Computed values

formula & space group & system & theory & remark & result & expt. \\
\hline
europium hexaboride & Pm$\bar{3}$m & - & r²SCAN & doubtful & density of states within about 0.2 eV of the Fermi level 0.280 states/eV per atom; spin polarisation near the Fermi level 84.07 % & - \\
TiNiSi$_{2}$ & P4/mmm & - & BLYP & - & volume 14 Å³/atom & - \\
PdNiZn2 & P4/mmm & - & PBE & - & lattice constant a 3.033 Å; lattice constant c 5.780 Å; density 9.239 g/cm³; mean distance to the nearest neighbour 2.558 Å; shortest distance from Pd to its first shell of neighbours 2.646 Å; longest distance from Pd to its first shell of neighbours 3.033 Å & - \\
wurtzite indium(III) nitride & - & - & r2SCAN+D4 & doubtful: the gap is so narrow that the bands may be crossed or inverted & theoretical smallest direct gap 0.088 eV & band gap = 0.7 eV (approximate) \\
KScNb$_{2}$O$_{6}$ & P4/mmm & - & PBE & - & density of states within about 0.2 eV of the Fermi level 0.512 states/eV per atom & - \\
indium & Im$\bar{3}$m & - & PBE & doubtful & mean Fermi velocity 13.73 10⁵ m/s & - \\
NbMoN$_{2}$ & P$\bar{6}$ & - & PW91 & - & theoretical band gap 0.0 eV & - \\
Zn$_{3}$SSe$_{2}$ & P3m1 & under uniaxial strain of +1% in the [1$\bar{1}$00] direction & PBEsol & doubtful & static dielectric constant 10 & - \\
Hf$_{3}$VS$_{8}$ & P2/m & - & PBE+D3(BJ) & - & formation energy -1.5 eV/atom & - \\
IrCoAl$_{2}$ & P4/mmm & - & PBE & - & density 9.963 g/cm³; mean distance to the nearest neighbour 2.522 Å; lattice constant a 2.950 Å; lattice constant c 5.843 Å; mean distance from the Ir site to its 8 nearest neighbours 2.598 Å & - \\
ordered Hf$_{0.5}$Zr$_{0.5}$O$_{2}$ & Pmmn & shear strain of +6.75% between the [100] and [001] directions & HSE06@PBE & - & theoretical band gap 6.3 eV & - \\
LuCo$_{6}$Ge$_{6}$ & P6/mmm & - & PBE & - & lattice constant a 5.077 Å; lattice constant c 7.820 Å & - \\
ZrNb$_{3}$ & P2/m & - & RPBE & - & theoretical band gap 0.0 eV & Zr0.25Nb0.75 (alloy): band gap = 0 eV (metallic, no gap) \\
LiMgGa$_{2}$Ge$_{2}$ & P3m1 & - & AM05 & - & density of states within about 0.2 eV of the Fermi level 0.291 states/eV per atom & - \\
Co$_{3}$PdSi$_{8}$ & Cmmm & - & PBEsol & - & density 5.332 g/cm³; mean distance to the nearest neighbour 2.303 Å; lattice constant a 7.611 Å; lattice constant b 10.97 Å; lattice constant c 3.788 Å; mean distance from the Pd site to its 8 nearest neighbours 2.448 Å & - \\
NbRu & P4/mmm & +1% uniaxial deformation along [110], cell otherwise fixed & WC & - & density of states within about 0.2 eV of the Fermi level 1.171 states/eV per atom; mean Fermi velocity 4.602 10⁵ m/s & - \\
K$_{2}$LaScTe$_{4}$ & C2/m & - & PBE & - & transverse speed of sound in a polycrystal 1.942 km/s; elastic Debye temperature 193.2 K & - \\
Ru$_{3}$WO$_{8}$ & R$\bar{3}$ & +1.6% biaxial strain parallel to (0001) & PBE & - & theoretical band gap 0.0 eV & - \\
TiTa$_{2}$NbO$_{8}$ & Immm & - & PET-OMat-S (machine-learned potential) & - & volume 12 Å³/atom & - \\
ScCrH$_{2}$ & Pmmm & - & LDA & - & density of states within about 0.2 eV of the Fermi level 0.424 states/eV per atom; mean Fermi velocity 3.258 10⁵ m/s; spin polarisation near the Fermi level -12.27 %; largest spin moment on one atom 2.528 μB & - \\
Ag$_{2}$MnGeSe$_{4}$ & I$\bar{4}$2m & - & LDA & not the ground state & magnetic moment 0.6 μB/atom & - \\
lead scandium niobate & Pmm2 & - & PBEsol & - & volume 14 Å³/atom & - \\
ordered Hf$_{0.75}$Ti$_{0.25}$S$_{2}$ & P$\bar{4}$m2 & - & WC & - & electron effective mass 0.16 m_e & - \\
Sc2TiBiO6 & R3 & +2.4% biaxial strain in the (11-20) plane & MACE-MPA-0 (machine-learned potential) & - & energy relative to the unstrained cell 8.153 meV/atom; mean in-plane stress, positive in tension 4.223 GPa & - \\
Na2PtO2 & Immm & - & rev-vdW-DF2 & - & theoretical smallest direct gap 1.953 eV & - \\
MgCd3Se4 & Amm2 & +1.5% uniaxial strain along [100] & PBE & - & volume 29 Å³/atom & - \\
ordered Ta$_{0.5}$Nb$_{0.5}$N & P$\bar{6}$m2 & P$\bar{6}$m2 site ordering, fraction of unlike pairs = 25% & PBE & - & formation energy -1.2 eV/atom & - \\
CdTi$_{4}$P$_{4}$S & I4/mmm & - & PBEsol & - & bulk modulus 85 GPa & - \\
AlCu & P4/mmm & +0.75% biaxial strain parallel to (001) & MACE-MPA-0 (machine-learned potential) & - & energy relative to the unstrained cell 0.204 meV/atom; mean in-plane stress, positive in tension 0.335 GPa & - \\
ordered Hf$_{0.5}$Ti$_{0.5}$O$_{2}$ & Pnc2 & +2.4% biaxial strain parallel to (001) & RPBE & - & theoretical smallest direct gap 2.849 eV & - \\
zirconium germanate & I4$_{1}$/a & (110) biaxial strain, ε$_{∥}$ = +2.4%, ε$_{⊥}$ = 0 & HSE06@PBE & - & theoretical band gap 5.6 eV & - \\
Cu$_{2}$OSe & P$\bar{4}$m2 & - & PBE & - & elastic constant C13 85.38 GPa; elastic constant C33 204.3 GPa; elastic constant C44 2.31 GPa & - \\